Calculations on the (10-10) surface plane of HfSi (space group P63/mmc, #194) (9.7 Å film) with PBE yield a density of states within about 0.2 eV of the Fermi level of 0.320 states/eV per atom.

Calculations on GeBiSbTe4 (space group R3m, #160) with LDA yield a formation energy of -0.12 eV per atom.

With LAK, we obtain for Li2TaNbS6 (space group R3, #146) (remark: doubtful: it includes the strain energy of another functional's geometry) a formation energy of -1.18 eV per atom.

With MACE-MPA-0+D3(BJ) (machine-learned potential), we obtain for the (010) surface plane of orthorhombic InS (space group Pnnm, #58) (21.3 Å film) a surface energy of 0.85 J/m².

With PBE, we obtain for GeSi2N4 (space group Pm, #6) a calculated widest gap near the Fermi level of 3.767 eV and a calculated gap between filled and empty levels of 3.767 eV.

With PBE, we obtain for the (100) surface plane of CsPbBr3 (space group I4/mcm, #140) (4.2 Å film) an ionization potential of 5.90 eV. Experimentally, CsPbBr3 (Pnma) has an ionisation energy of 5.91 eV (film, UPS).

With PBE+D3(BJ), we obtain for WMoS2Te2 (space group Cm, #8) a bulk modulus of 62 GPa.

Calculations on the (10-10) surface of α-quartz SiO2 (space group P3221) (11.4 Å film) with SevenNet-0 (machine-learned potential) yield a surface energy of 2.31 J/m². As measured, it has a surface energy of 1.03 J/m² (quartz, single crystal, (10-10) face, fracture surface energy).

Calculations on Al substituting for Si (site 6 of 7) in Ge3Si7 (space group Cm) (1 in 21) with PBE yield a lattice constant a of 6.836 Å, a lattice constant b of 3.950 Å, a lattice constant c of 16.18 Å, a mean distance from the doped site to its 4 nearest neighbours of 2.456 Å and a change in volume per atom of 0.841 %.

With MS2, we obtain for Ge3C (space group P-4m2, #115) a density of states within about 0.4 eV of the Fermi level of 0.106 states/eV per atom.

Calculations on a neutral C interstitial defect (C_i) in fluorite-type PtAl2 (space group Fm-3m, #225) (24-atom cell) with PBEsol yield a density of states within about 0.4 eV of the Fermi level of 0.320 states/eV per atom.

With r2SCAN, we obtain for S at the C position (S_C) in rocksalt VC (1 in 16) a density of states within about 0.4 eV of the Fermi level of 0.479 states/eV per atom.

Calculations on As at the Se position (As_Se) in GeSb2Se2Te2 (space group R-3m, #166) (1 in 8) with PBEsol yield a lattice constant a of 4.096 Å, a lattice constant c of 37.93 Å, a mean distance from the doped site to its 6 nearest neighbours of 2.871 Å and a change in volume per atom of -0.560 %.

Calculations on a neutral native Si interstitial (Si_i) in Zr3Cu4Si2 (space group P31m, #157) (27-atom cell) with PBEsol yield a largest shift of a host atom of 1.632 Å.

Calculations on a sheet of MoWS4 with Stillinger-Weber (force field) (remark: doubtful: the cell and its end members may not have kept one structure) yield an energy of mixing from MoS2 and WS2 as such sheets of 0.066 meV/atom.

With r²SCAN+rVV10, we obtain for a neutral Si vacancy (site 4 of 4) in GeSi4C (space group P3m1) (24-atom cell) (remark: doubtful) a density of states within about 0.4 eV of the Fermi level of 0.201 states/eV per atom.